{"compound": "monoclinic HfO2", "space_group": "P21/c", "system": "defect pair of an oxygen-site vacancy and a sulfur atom occupying an oxygen lattice site (V_O–S_O), charge -1, spin 1/2, on the O site with 3 Hf at a mean 2.08 Å and the O site with 3 Hf at a mean 2.08 Å, about C1 symmetry, nucleus: Hf with 7 O at 2.07 to 2.26 Å, 3.09 Å from the atom with the most spin", "method": "PBEsol on HSE06 geometries", "remark": "hardly checked against measurements for such a metal; this charge is never the stable one; the orbital term is left out, and may be large; the isotropic part lacks core polarization", "isotropic ¹⁷⁷Hf hyperfine coupling a [MHz]": -9.95, "axial ¹⁷⁷Hf hyperfine coupling b (A∥ = a + 2b) [MHz]": 5.98}
{"compound": "acetic acid adsorbed on AlN(10-10), with one F on each top Al and one H on each top N", "system": "coverage 1.08 per nm², intact", "method": "r²SCAN+rVV10", "net Bader charge on the adsorbate [e]": 0.02, "vacuum level shift on adsorption [eV]": -0.73}
{"compound": "Ge dangling bond (backed by three Ge) with added OH near the GeO2/Ge(001) interface", "system": "1.4 Å into the Ge from interface 2", "method": "HISS", "remark": "one site in one model; the site was built around H, so may be tight; a lower structure may be missing; the passivant also bonds to other atoms; its depth differs with its charge; not checked against measurements", "binding energy (positive if bound) relative to a free OH radical (charge 0 before and after) [eV]": 3.25, "binding energy (positive if bound) relative to a free OH radical (Fermi level at the VBM of Ge) [eV]": 3.25, "binding energy (positive if bound) relative to a free OH radical (Fermi level at mid-gap of Ge) [eV]": 3.14, "binding energy (positive if bound) relative to a free OH radical (Fermi level at the CBM of Ge) [eV]": 2.68}
{"compound": "third transition state in the aqueous oxidation of the Si-Si bond of Si(SiH3)(OH)2-SiH3 (a cluster model of silicon) by H2O2", "system": "2 further explicit waters, etchant at 1 mol/L, multistep oxidation; at this point: Si-O forms, Si-Si breaks, O-O breaks and H transfer", "method": "ωB97M-V/SMD//B3LYP-D4", "Si-Si Wiberg bond order (bond to the leaving group)": 0.69, "intrinsic atomic orbital charge on the central Si [e]": 1.19, "intrinsic atomic orbital charge on the leaving Si [e]": 0.29}
{"compound": "GeS2 with an amorphous structure", "system": "one Kr atom", "method": "r²SCAN+rVV10", "remark": "not checked against measurements; a learned potential made the glass", "solution energy at the lowest site (from the free gas, negative if bound, median over 5 cells) [eV]": -0.20, "solution energy at the lowest site with zero-point energy (from the free gas, negative if bound, median over 5 cells) [eV]": -0.19}
{"compound": "cluster of 6 Nb atoms on Ir(111)", "system": "lowest form found, unreacted with the surface", "method": "PBEsol", "remark": "the same calculation in r2SCAN+rVV10 missed its lab check", "binding energy per atom against isolated adatoms (positive if bound) [eV]": -0.26, "energy to detach one atom as an isolated adatom [eV]": -0.22, "energy per atom relative to the bulk metal [eV]": 0.18, "energy to split into adsorbed clusters of 4 and 2 atoms [eV]": 0.12, "energy to split into adsorbed clusters of 3 and 3 atoms [eV]": 0.22}
{"compound": "amorphous In-Ga-Zn oxide (In:Ga:Zn = 4:1:1)", "system": "O atom (bonded to 4 In; to 3 In without the defect; 3.51 Å from the defect) at an O vacancy (charge 0; the missing O was bonded to 3 In; nearest metals In at 1.5 Å, In at 2.3 Å, In at 2.8 Å, In at 3.8 Å and In at 3.9 Å)", "method": "LAK on r²SCAN geometries", "remark": "such values missed their lab check; a learned potential made the glass; includes a lasting rearrangement of the glass", "quadrupole coupling C_Q of ¹⁷O [MHz]": 2.88}
{"compound": "aqueous [MoO(C2H3O2)(OH)2(H2O)2]", "system": "distorted octahedral, doublet, ligand bound by 1 carboxyl O; ligand, in any protonation state: acetate", "method": "B3LYP-D4/C-PCM with no outer waters", "bond length from Mo to the ligand's carboxyl O [Å]": 2.064, "bond length from Mo to oxo [Å]": 1.688, "shortest bond length from Mo to hydroxide [Å]": 1.916, "longest bond length from Mo to hydroxide [Å]": 1.941, "shortest bond length from Mo to water [Å]": 2.212, "longest bond length from Mo to water [Å]": 2.407}